α-cristobalite SiO₂(101) surface with 4.9 single silanol groups per nm², C atom (in a molecule with no bond to the surface; bonded to O and 2 C; one of 2 alike) of intact adsorbed hexafluoroacetylacetone (enol), at a coverage of 0.61/nm² / r²SCAN on r²SCAN+rVV10 geometries / ground-state Bader charge of C 0.59 e / peak-to-peak variation of the initial-state carbon 1s shift among like atoms 0.08 eV
Ru(0001)-p(2×2)-O (θ = 1/4, hcp sites), C atom (bonded to 2 H and 2 C; one of 4 alike) of intact adsorbed HexSH, at a coverage of 0.99/nm² / r²SCAN on r²SCAN+rVV10 geometries / ground-state Bader charge of C 0.06 e / peak-to-peak variation of the initial-state carbon 1s shift among like atoms 0.50 eV